According to r2SCAN, a SrMg2As2(10-11) slab in P-3m1 (6.8 Å film) has an ionization energy of 4.01 eV.
At the r2SCAN level, the (001) surface of Sc2InN3 in Cmcm (9.1 Å film) shows an ionization energy of 4.24 eV.